DFT results

Crystal	Case	Functional	Remark	Result
amorphous InGaZnO4 of low density (5.24 g/cm³)	Ga atom (bonded to 4 O; 3.47 Å from the defect) at an O vacancy holding one H (charge +1; as H on metal; the missing O was bonded to 2 In and 2 Zn; nearest metals In at 2.2 Å, Zn at 2.3 Å, Zn at 3.2 Å, In at 3.3 Å and Ga at 3.5 Å)	r²SCAN	such values missed their lab check; a learned potential made the glass; includes a lasting rearrangement of the glass	⁷¹Ga QCC (C_Q) 16.9 MHz; η (EFG) 0.53
amorphous oxide of Ga and Zn in the atomic ratio 1:1	Ga atom (bonded to 4 O; 2.48 Å from the defect) at interstitial H (charge -1; as a hydroxyl; nearest metals Ga at 2.5 Å, Ga at 2.5 Å, Zn at 2.5 Å, Zn at 2.6 Å and Zn at 2.8 Å)	HSE06 on r2SCAN geometries	such values missed their lab check; a learned potential made the glass; metals trap two of the electrons, and in HSE06 such forms are almost never as stable as charge +1	⁷¹Ga QCC (C_Q) -19.3 MHz